Q: What does HSE06 at r²SCAN's lattice give for Hf on Al's site next to interstitial O in alpha-Al2O3 (R-3c) (charge +2, C1 symmetry)?
A: The d(O–O) at the defect is 1.336 Å.

Q: What does r²SCAN+rVV10 give for an O atom (in O2; bonded to O; accepting an H bond from N) of reacted O3 (split into O2 (on Si) and H2NO (with NH2 from the slab, with no bond to the surface)) on amorphous Si2N2O with surface densities of 1.7 NH2, 3.4 OH and 3.4 NH per nm² (areal coverage of 0.85 per square nanometer) (remark: one small patch, and a learned potential made the glass; the surface is metastable, as it has a lower form; other products may be lower)?
A: The d(O–O) is 1.40 Å, the H···A contact length of the accepted hydrogen bond (D = N) is 2.17 Å and the vertical offset Δz from the highest non-H atom of the pre-adsorption surface is 0.2 Å.

Task: estimate the r²SCAN+rVV10 result for a surface O atom (bonded to O and 3 Hf; 4.7 Å below the adsorbate-free surface's top heavy atom; one of 2 alike) beside reacted F2 (split into 2 × F (on Hf)) on amorphous HfO2 with a surface fluorine density of 6.7 nm⁻² (areal coverage of 0.84 per square nanometer) (remark: one small patch, and a learned potential made the glass; the surface is metastable, as it has a lower form; other products may be lower).
Answer: d(O–O) 1.46 Å, smallest bond length d(O–Hf) 2.24 Å and maximum bond distance r_max(O–Hf) 2.45 Å